At the r2SCAN level, an YRh/4H-SiC(000-1) Schottky contact shows an interface energy of 1.19 J/m².

At the r²SCAN+rVV10 with HSE06 band edges level, tetragonal ZnGeP2(100) covered by chalcopyrite CaGeN2(001) shows a valence offset (film less substrate) of -1.30 eV and a conduction offset (film less substrate) of 0.85 eV.